First-principles data

Q: What does DFT-PBEsol give for LiGaTe2 (R-3m)?
A: The elastic-constant Debye temperature TD is 215.9 K.

Task: estimate the PBEsol+DMFT result for MoN2 (P63/mmc) (uniaxial [11-20] strain of +1.2%).
Answer: largest persistent d-electron local moment in the paramagnet 0.000 μB and maximum instantaneous local moment of a d shell 1.672 μB

Task: estimate the GAM result for 1T-HfS2 (P-3m1) (at 8 GPa).
Answer: calculated direct band gap 1.681 eV

Task: estimate the DFT-PBEsol result for NiTa2S2O4 (Cm) (remark: doubtful).
Answer: cell volume per atom 14.2 Å³ per atom

Q: What does DFT-PBEsol give for rock-salt BaO (Fm-3m) (+0.5% biaxial strain in the (110) plane)?
A: The strain energy is 0.384 meV/atom and the mean in-plane normal stress in the tension-positive convention is 0.685 GPa.

Q: What does PBEsol+SOC give for Ta7Pt (I4/mmm)?
A: The electronic density of states near the Fermi level (within about 0.2 eV) is 0.705 states/eV per atom.

Q: What does DFT (r2SCAN) give for CsLuO2 (P63/mmc)?
A: The cell volume per atom is 17.8 Å³ per atom.

Q: What does MS2 give for CuAu-ordered Ga0.5Al0.5N?
A: The cell volume per atom is 10.8 Å³ per atom.